Relaxed structures from a DFT study of interstitial Mg at the threading edge (a-type) dislocation in AlN (P63mc)

They can include metastable forms and reference structures, such as a clean host or a free molecule. Learned potentials proposed many of the starting structures, and made any amorphous part.

The defect in the perfect supercell (Al336MgN336, charge -1, net moment 1 μB), relaxed in r2SCAN:
673
Lattice="17.088 -18.8346 0 20.1949 18.8346 0 0 0 9.9566" pbc="T T T"
N 17.099 -15.431 0.004
Al 15.529 -14.37 0.049
Al 1.569 -0.956 0.024
Al 35.708 -0.956 0.02
Al 32.615 -0.909 -0.001
Al 18.638 12.538 0.001
Al 21.75 12.538 0.001
Al 17.076 15.216 0.006
Al 20.194 15.217 0.012
Al 23.313 15.217 0.005
Al 18.692 -14.359 0.096
Al 17.065 -17.275 0.323
N 13.937 -11.602 1.835
N 17.086 -11.618 1.808
N 20.24 -11.6 1.84
N 32.563 4.487 1.843
N 15.369 -14.254 1.929
N 21.818 -14.34 1.867
N 10.861 -11.655 1.872
N 23.315 -11.65 1.881
N 9.315 -8.968 1.88
N 24.861 -8.963 1.883
N 12.41 -8.943 1.87
N 15.529 -8.944 1.861
N 18.646 -8.944 1.863
N 21.766 -8.941 1.874
N 7.767 -6.284 1.888
N 10.867 -6.268 1.881
N 13.977 -6.263 1.875
N 17.088 -6.261 1.873
N 20.199 -6.263 1.876
N 23.31 -6.265 1.882
N 26.41 -6.278 1.887
N 29.513 -6.287 1.892
N 6.22 -3.602 1.894
N 9.321 -3.587 1.888
N 12.427 -3.581 1.883
N 15.535 -3.578 1.88
N 18.643 -3.577 1.881
N 21.751 -3.58 1.883
N 24.858 -3.584 1.886
N 27.96 -3.592 1.89
N 31.062 -3.602 1.896
N 1.581 -0.972 1.922
N 35.699 -0.97 1.919
N 4.673 -0.921 1.898
N 7.773 -0.903 1.891
N 10.877 -0.896 1.888
N 13.982 -0.893 1.885
N 17.089 -0.892 1.885
N 20.196 -0.893 1.885
N 23.302 -0.895 1.887
N 26.407 -0.899 1.888
N 29.509 -0.906 1.891
N 32.61 -0.917 1.899
N 3.113 1.758 1.894
N 6.226 1.788 1.889
N 9.328 1.791 1.889
N 12.431 1.794 1.888
N 15.536 1.794 1.888
N 18.642 1.794 1.888
N 21.748 1.793 1.888
N 24.853 1.791 1.887
N 27.956 1.789 1.886
N 31.059 1.783 1.886
N 34.169 1.762 1.881
N 7.792 4.484 1.885
N 10.883 4.483 1.888
N 13.984 4.482 1.889
N 17.089 4.481 1.89
N 20.194 4.481 1.89
N 23.298 4.48 1.888
N 26.4 4.48 1.885
N 29.493 4.482 1.877
N 9.327 7.175 1.886
N 12.429 7.17 1.89
N 15.534 7.168 1.892
N 18.64 7.167 1.893
N 21.747 7.167 1.891
N 24.852 7.168 1.888
N 27.956 7.171 1.882
N 10.875 9.862 1.889
N 13.978 9.854 1.893
N 17.086 9.852 1.895
N 20.194 9.852 1.896
N 23.301 9.852 1.893
N 26.408 9.855 1.888
N 15.528 12.535 1.897
N 18.639 12.535 1.901
N 21.749 12.535 1.9
N 24.86 12.536 1.894
N 17.074 15.207 1.904
N 20.193 15.215 1.911
N 23.314 15.208 1.903
N 18.806 -14.249 1.963
N 17.082 -17.299 2.117
Al 13.911 -15.259 2.426
Mg 17.086 -15.274 2.358
Al 20.272 -15.259 2.437
Al 12.426 -12.556 2.444
Al 15.507 -12.482 2.395
Al 18.669 -12.473 2.405
Al 17.087 -9.842 2.44
Al 21.751 -12.553 2.461
Al 10.873 -9.863 2.462
Al 23.304 -9.861 2.468
Al 26.407 -9.868 2.475
Al 13.967 -9.835 2.45
Al 20.209 -9.835 2.455
Al 9.322 -7.177 2.473
Al 12.423 -7.159 2.465
Al 15.533 -7.159 2.459
Al 18.643 -7.159 2.461
Al 21.754 -7.158 2.467
Al 24.855 -7.173 2.474
Al 27.959 -7.18 2.479
Al 4.672 -4.507 2.488
Al 7.772 -4.491 2.48
Al 10.874 -4.479 2.474
Al 13.981 -4.475 2.47
Al 17.089 -4.474 2.468
Al 20.196 -4.475 2.47
Al 23.304 -4.477 2.474
Al 26.407 -4.486 2.478
Al 29.51 -4.493 2.483
Al 3.131 -1.836 2.499
Al 6.224 -1.806 2.485
Al 9.324 -1.795 2.479
Al 12.429 -1.79 2.475
Al 15.535 -1.788 2.474
Al 18.642 -1.788 2.474
Al 21.749 -1.79 2.475
Al 24.855 -1.793 2.477
Al 27.958 -1.799 2.48
Al 31.06 -1.806 2.486
Al 34.152 -1.837 2.499
Al 4.674 0.881 2.48
Al 7.773 0.892 2.479
Al 10.876 0.896 2.478
Al 13.982 0.898 2.477
Al 17.088 0.899 2.477
Al 20.195 0.898 2.477
Al 23.301 0.897 2.477
Al 26.407 0.894 2.477
Al 29.51 0.89 2.477
Al 32.613 0.883 2.48
Al 6.239 3.587 2.481
Al 9.33 3.585 2.479
Al 12.43 3.586 2.479
Al 15.535 3.586 2.479
Al 18.641 3.586 2.479
Al 21.747 3.585 2.479
Al 24.852 3.584 2.477
Al 27.953 3.583 2.473
Al 31.045 3.584 2.465
Al 7.769 6.277 2.473
Al 10.873 6.275 2.478
Al 13.979 6.274 2.48
Al 17.087 6.273 2.481
Al 20.194 6.273 2.481
Al 23.301 6.273 2.479
Al 26.408 6.273 2.475
Al 29.513 6.275 2.466
Al 12.424 8.962 2.48
Al 15.531 8.96 2.483
Al 18.64 8.96 2.484
Al 21.748 8.96 2.483
Al 24.857 8.96 2.479
Al 27.964 8.963 2.473
Al 13.974 11.646 2.484
Al 17.084 11.645 2.487
Al 20.194 11.645 2.488
Al 23.305 11.646 2.486
Al 26.414 11.647 2.48
Al 15.522 14.327 2.489
Al 18.637 14.329 2.495
Al 21.752 14.33 2.494
Al 20.194 17.016 2.508
Al 1.601 0.814 2.568
Al 35.677 0.812 2.571
N 13.882 -15.296 4.303
N 20.277 -15.297 4.311
N 15.52 -12.432 4.265
N 18.646 -12.424 4.266
N 13.965 -9.824 4.349
N 17.085 -9.811 4.342
N 12.425 -12.554 4.353
N 21.743 -12.556 4.369
N 10.87 -9.86 4.363
N 23.305 -9.86 4.369
N 26.409 -9.867 4.375
N 20.209 -9.824 4.354
N 9.321 -7.176 4.372
N 12.422 -7.153 4.364
N 21.755 -7.153 4.366
N 24.856 -7.172 4.374
N 27.959 -7.18 4.379
N 15.531 -7.146 4.358
N 18.645 -7.146 4.359
N 4.671 -4.505 4.386
N 7.774 -4.493 4.379
N 10.875 -4.477 4.373
N 13.981 -4.469 4.369
N 17.089 -4.467 4.367
N 20.197 -4.469 4.369
N 23.304 -4.474 4.373
N 26.407 -4.486 4.377
N 29.509 -4.494 4.382
N 3.125 -1.825 4.397
N 6.227 -1.811 4.384
N 9.327 -1.796 4.378
N 12.43 -1.788 4.375
N 15.536 -1.785 4.373
N 18.642 -1.785 4.373
N 21.749 -1.787 4.374
N 24.854 -1.792 4.376
N 27.957 -1.8 4.379
N 31.058 -1.809 4.385
N 34.159 -1.825 4.397
N 1.591 0.861 4.447
N 4.689 0.869 4.375
N 7.78 0.889 4.378
N 10.88 0.897 4.377
N 13.984 0.9 4.376
N 17.089 0.901 4.376
N 20.195 0.9 4.376
N 23.3 0.898 4.376
N 26.403 0.893 4.376
N 29.504 0.887 4.376
N 32.603 0.875 4.383
N 35.688 0.859 4.448
N 6.233 3.582 4.382
N 9.33 3.585 4.378
N 12.431 3.587 4.378
N 15.536 3.587 4.378
N 18.641 3.587 4.378
N 21.746 3.586 4.378
N 24.849 3.584 4.376
N 27.949 3.582 4.373
N 31.04 3.581 4.366
N 7.77 6.277 4.373
N 10.875 6.276 4.377
N 13.98 6.274 4.38
N 17.087 6.274 4.381
N 20.194 6.273 4.381
N 23.3 6.273 4.379
N 26.405 6.273 4.375
N 29.509 6.275 4.366
N 12.425 8.963 4.38
N 15.532 8.961 4.383
N 18.64 8.96 4.384
N 21.748 8.96 4.383
N 24.855 8.96 4.379
N 27.961 8.964 4.372
N 13.975 11.647 4.383
N 17.084 11.646 4.387
N 20.194 11.646 4.388
N 23.304 11.646 4.385
N 26.413 11.648 4.379
N 15.523 14.329 4.388
N 18.637 14.331 4.394
N 21.751 14.332 4.394
N 20.194 17.022 4.411
N 17.068 -15.175 4.641
Al 15.363 -14.249 4.691
Al 18.786 -14.25 4.694
Al 10.872 -11.658 4.947
Al 13.968 -11.62 4.943
Al 17.085 -11.611 4.899
Al 15.526 -8.942 4.938
Al 18.648 -8.944 4.939
Al 17.087 -17.086 5.007
Al 21.755 -14.358 4.987
Al 23.298 -11.66 4.957
Al 20.2 -11.624 4.954
Al 9.319 -8.97 4.959
Al 24.855 -8.969 4.962
Al 12.416 -8.948 4.95
Al 21.757 -8.948 4.954
Al 7.769 -6.284 4.967
Al 10.87 -6.269 4.96
Al 13.977 -6.263 4.954
Al 17.088 -6.263 4.951
Al 20.199 -6.264 4.955
Al 23.307 -6.269 4.961
Al 26.408 -6.28 4.966
Al 29.512 -6.287 4.971
Al 6.22 -3.599 4.973
Al 9.321 -3.587 4.967
Al 12.427 -3.581 4.962
Al 15.534 -3.579 4.959
Al 18.643 -3.579 4.959
Al 21.751 -3.581 4.962
Al 24.857 -3.585 4.965
Al 27.96 -3.592 4.969
Al 31.063 -3.599 4.975
Al 1.569 -0.933 5.01
Al 4.672 -0.912 4.979
Al 7.772 -0.901 4.97
Al 10.876 -0.895 4.966
Al 13.981 -0.893 4.964
Al 17.089 -0.892 4.964
Al 20.196 -0.893 4.964
Al 23.302 -0.895 4.965
Al 26.408 -0.898 4.967
Al 29.511 -0.903 4.97
Al 32.614 -0.911 4.979
Al 35.716 -0.933 5.013
Al 3.14 1.779 4.976
Al 6.224 1.788 4.968
Al 9.324 1.792 4.968
Al 12.429 1.794 4.967
Al 15.535 1.794 4.967
Al 18.642 1.794 4.967
Al 21.748 1.793 4.967
Al 24.854 1.792 4.966
Al 27.958 1.79 4.965
Al 31.06 1.788 4.962
Al 34.154 1.785 4.982
Al 7.772 4.483 4.969
Al 10.875 4.482 4.968
Al 13.981 4.482 4.969
Al 17.087 4.482 4.969
Al 20.194 4.481 4.969
Al 23.3 4.481 4.968
Al 26.404 4.48 4.965
Al 29.503 4.482 4.96
Al 32.592 4.483 4.96
Al 9.317 7.172 4.965
Al 12.425 7.17 4.969
Al 15.532 7.169 4.971
Al 18.64 7.168 4.972
Al 21.748 7.168 4.971
Al 24.855 7.168 4.967
Al 27.962 7.171 4.961
Al 10.871 9.861 4.968
Al 13.977 9.856 4.972
Al 17.085 9.855 4.974
Al 20.194 9.855 4.975
Al 23.303 9.855 4.972
Al 26.411 9.856 4.967
Al 15.528 12.54 4.976
Al 18.639 12.541 4.979
Al 21.75 12.541 4.979
Al 24.86 12.54 4.974
Al 17.079 15.222 4.984
Al 20.195 15.228 4.988
Al 23.311 15.222 4.983
Al 17.042 -14.583 6.523
N 15.245 -14.082 6.544
N 18.881 -14.067 6.527
N 10.856 -11.651 6.846
N 13.924 -11.567 6.843
N 17.079 -11.637 6.82
N 12.403 -8.931 6.848
N 15.528 -8.938 6.839
N 18.644 -8.939 6.84
N 17.094 -17.335 6.886
N 21.74 -14.368 6.882
N 23.31 -11.656 6.855
N 20.242 -11.568 6.854
N 9.313 -8.967 6.859
N 24.86 -8.965 6.862
N 21.77 -8.931 6.852
N 7.767 -6.284 6.866
N 10.865 -6.265 6.859
N 13.977 -6.261 6.854
N 17.088 -6.258 6.851
N 20.2 -6.261 6.855
N 23.312 -6.262 6.86
N 26.41 -6.278 6.866
N 29.513 -6.286 6.871
N 6.22 -3.602 6.873
N 9.321 -3.586 6.866
N 12.427 -3.58 6.862
N 15.535 -3.576 6.859
N 18.643 -3.576 6.859
N 21.752 -3.579 6.862
N 24.859 -3.582 6.865
N 27.96 -3.592 6.869
N 31.063 -3.599 6.875
N 1.591 -0.992 6.902
N 35.698 -0.984 6.904
N 4.677 -0.92 6.88
N 7.775 -0.903 6.87
N 10.877 -0.896 6.866
N 13.983 -0.892 6.864
N 17.089 -0.891 6.863
N 20.196 -0.892 6.864
N 23.303 -0.895 6.865
N 26.408 -0.898 6.866
N 29.51 -0.904 6.869
N 32.615 -0.909 6.879
N 3.147 1.757 6.857
N 6.232 1.784 6.867
N 9.328 1.791 6.867
N 12.431 1.794 6.867
N 15.536 1.795 6.866
N 18.642 1.794 6.866
N 21.748 1.793 6.866
N 24.853 1.791 6.866
N 27.958 1.789 6.865
N 31.061 1.785 6.862
N 34.181 1.795 6.882
N 7.773 4.482 6.866
N 10.878 4.482 6.867
N 13.982 4.482 6.868
N 17.088 4.481 6.868
N 20.194 4.481 6.868
N 23.299 4.48 6.867
N 26.401 4.48 6.864
N 29.499 4.481 6.859
N 32.584 4.484 6.857
N 9.323 7.174 6.864
N 12.427 7.17 6.868
N 15.534 7.168 6.87
N 18.64 7.167 6.871
N 21.747 7.166 6.87
N 24.852 7.167 6.867
N 27.955 7.171 6.86
N 10.874 9.862 6.867
N 13.978 9.854 6.871
N 17.085 9.852 6.873
N 20.194 9.851 6.874
N 23.301 9.852 6.871
N 26.408 9.855 6.866
N 15.527 12.534 6.875
N 18.638 12.534 6.879
N 21.749 12.534 6.878
N 24.86 12.534 6.872
N 17.073 15.206 6.881
N 20.194 15.212 6.887
N 23.317 15.202 6.88
Al 14.015 -15.206 7.404
Al 21.745 -12.564 7.433
Al 12.417 -12.547 7.423
Al 15.465 -12.473 7.415
Al 18.696 -12.478 7.413
Al 10.871 -9.861 7.441
Al 23.301 -9.864 7.445
Al 13.96 -9.81 7.436
Al 17.086 -9.84 7.416
Al 20.213 -9.812 7.44
Al 12.419 -7.153 7.445
Al 15.535 -7.155 7.438
Al 18.641 -7.156 7.439
Al 21.757 -7.153 7.447
Al 13.981 -4.473 7.448
Al 17.089 -4.472 7.446
Al 20.196 -4.474 7.449
Al 31.057 3.582 7.446
Al 29.512 6.275 7.445
Al 20.056 -15.253 7.453
Al 26.406 -9.869 7.454
Al 9.322 -7.176 7.451
Al 24.855 -7.174 7.452
Al 27.959 -7.18 7.457
Al 4.674 -4.51 7.466
Al 7.773 -4.491 7.458
Al 10.873 -4.477 7.453
Al 23.305 -4.476 7.452
Al 26.407 -4.486 7.456
Al 29.51 -4.492 7.461
Al 3.141 -1.844 7.476
Al 6.226 -1.806 7.463
Al 9.325 -1.794 7.457
Al 12.429 -1.789 7.454
Al 15.535 -1.787 7.452
Al 18.642 -1.787 7.452
Al 21.749 -1.789 7.453
Al 24.856 -1.792 7.455
Al 27.959 -1.798 7.458
Al 31.062 -1.801 7.463
Al 34.148 -1.841 7.477
Al 1.624 0.806 7.465
Al 35.7 0.811 7.48
Al 4.681 0.889 7.46
Al 7.774 0.893 7.459
Al 10.876 0.897 7.457
Al 13.982 0.899 7.456
Al 17.088 0.899 7.455
Al 20.195 0.899 7.455
Al 23.302 0.897 7.455
Al 26.408 0.895 7.455
Al 29.514 0.891 7.455
Al 32.621 0.899 7.459
Al 6.202 3.583 7.452
Al 9.319 3.586 7.456
Al 12.427 3.586 7.457
Al 15.534 3.586 7.457
Al 18.641 3.586 7.458
Al 21.747 3.585 7.457
Al 24.853 3.584 7.455
Al 27.956 3.583 7.452
Al 7.764 6.275 7.451
Al 10.871 6.274 7.456
Al 13.978 6.274 7.458
Al 17.086 6.273 7.46
Al 20.194 6.273 7.46
Al 23.301 6.273 7.458
Al 26.408 6.273 7.453
Al 12.423 8.961 7.458
Al 15.531 8.96 7.461
Al 18.64 8.959 7.462
Al 21.748 8.959 7.461
Al 24.857 8.96 7.458
Al 27.963 8.963 7.451
Al 13.974 11.646 7.462
Al 17.084 11.645 7.465
Al 20.194 11.645 7.466
Al 23.305 11.645 7.463
Al 26.414 11.646 7.458
Al 15.521 14.326 7.467
Al 18.637 14.329 7.471
Al 21.753 14.328 7.471
Al 20.198 17.009 7.485
Al 17.407 -15.95 8.218
N 13.997 -15.253 9.322
N 12.42 -12.554 9.323
N 15.528 -12.573 9.316
N 18.652 -12.577 9.322
N 21.762 -12.549 9.335
N 10.873 -9.863 9.341
N 17.089 -9.851 9.312
N 23.305 -9.859 9.346
N 13.978 -9.842 9.33
N 20.199 -9.839 9.335
N 12.425 -7.161 9.344
N 15.535 -7.158 9.337
N 18.642 -7.157 9.338
N 21.752 -7.158 9.345
N 13.982 -4.473 9.347
N 17.089 -4.471 9.345
N 20.196 -4.472 9.348
N 6.239 3.578 9.349
N 31.058 3.576 9.342
N 29.512 6.274 9.345
N 20.228 -15.246 9.393
N 26.409 -9.867 9.353
N 9.323 -7.177 9.351
N 24.856 -7.172 9.351
N 27.959 -7.18 9.357
N 4.673 -4.507 9.365
N 7.774 -4.492 9.358
N 10.876 -4.479 9.352
N 23.303 -4.476 9.351
N 26.406 -4.486 9.355
N 29.509 -4.494 9.36
N 3.128 -1.831 9.374
N 6.225 -1.808 9.363
N 9.327 -1.796 9.357
N 12.431 -1.789 9.353
N 15.536 -1.786 9.351
N 18.642 -1.786 9.351
N 21.749 -1.788 9.352
N 24.854 -1.792 9.354
N 27.957 -1.799 9.357
N 31.059 -1.807 9.363
N 34.151 -1.833 9.374
N 1.535 0.845 9.411
N 35.73 0.842 9.401
N 4.665 0.88 9.362
N 7.774 0.889 9.359
N 10.879 0.896 9.356
N 13.983 0.899 9.355
N 17.089 0.9 9.354
N 20.195 0.899 9.354
N 23.3 0.897 9.355
N 26.406 0.894 9.355
N 29.511 0.888 9.355
N 32.619 0.883 9.358
N 9.331 3.584 9.354
N 12.432 3.586 9.356
N 15.536 3.587 9.357
N 18.641 3.587 9.357
N 21.747 3.586 9.356
N 24.852 3.584 9.355
N 27.955 3.582 9.351
N 7.772 6.278 9.352
N 10.875 6.275 9.356
N 13.981 6.274 9.358
N 17.087 6.274 9.359
N 20.194 6.273 9.359
N 23.3 6.273 9.357
N 26.407 6.273 9.353
N 12.425 8.962 9.358
N 15.531 8.96 9.361
N 18.64 8.959 9.362
N 21.748 8.959 9.361
N 24.856 8.96 9.357
N 27.963 8.963 9.351
N 13.974 11.646 9.361
N 17.083 11.644 9.365
N 20.194 11.644 9.366
N 23.305 11.645 9.363
N 26.414 11.647 9.357
N 15.521 14.327 9.366
N 18.635 14.327 9.372
N 21.753 14.328 9.372
N 20.192 17.005 9.388
Al 21.778 -14.345 9.928
Al 10.874 -11.661 9.929
Al 17.09 -11.662 9.879
Al 23.303 -11.656 9.936
Al 13.972 -11.649 9.906
Al 20.21 -11.648 9.91
Al 9.322 -8.972 9.937
Al 12.424 -8.958 9.93
Al 15.536 -8.959 9.918
Al 18.641 -8.958 9.92
Al 21.753 -8.957 9.933
Al 24.855 -8.968 9.94
Al 7.77 -6.285 9.945
Al 10.872 -6.273 9.939
Al 13.981 -6.269 9.932
Al 17.088 -6.267 9.93
Al 20.196 -6.269 9.933
Al 23.305 -6.271 9.94
Al 26.407 -6.28 9.944
Al 29.511 -6.286 9.949
Al 9.322 -3.588 9.945
Al 12.428 -3.583 9.94
Al 15.535 -3.581 9.938
Al 18.642 -3.58 9.938
Al 21.75 -3.582 9.94
Al 24.856 -3.585 9.944
Al 27.96 -3.592 9.947
Al 7.771 -0.901 9.949
Al 10.876 -0.896 9.945
Al 13.982 -0.894 9.943
Al 17.088 -0.893 9.942
Al 20.196 -0.894 9.943
Al 23.302 -0.896 9.944
Al 26.408 -0.898 9.945
Al 29.512 -0.903 9.948
Al 6.215 1.791 9.946
Al 9.322 1.792 9.946
Al 12.428 1.794 9.945
Al 15.535 1.794 9.945
Al 18.642 1.794 9.945
Al 21.749 1.793 9.945
Al 24.855 1.792 9.944
Al 27.962 1.79 9.943
Al 31.069 1.788 9.942
Al 34.184 1.782 9.938
Al 7.775 4.481 9.942
Al 10.876 4.482 9.945
Al 13.981 4.482 9.947
Al 17.088 4.481 9.947
Al 20.194 4.481 9.947
Al 23.301 4.48 9.946
Al 26.407 4.48 9.943
Al 29.514 4.479 9.936
Al 32.622 4.482 9.905
Al 9.319 7.173 9.943
Al 12.425 7.17 9.947
Al 15.532 7.168 9.949
Al 18.64 7.168 9.95
Al 21.748 7.168 9.949
Al 24.856 7.168 9.946
Al 27.963 7.169 9.939
Al 10.871 9.861 9.946
Al 13.976 9.855 9.95
Al 26.412 9.856 9.945
Al 6.22 -3.598 9.952
Al 31.063 -3.598 9.953
Al 4.669 -0.91 9.956
Al 3.101 1.783 9.953
Al 17.085 9.854 9.953
Al 20.194 9.854 9.953
Al 23.303 9.854 9.95
Al 15.527 12.538 9.955
Al 24.861 12.539 9.952
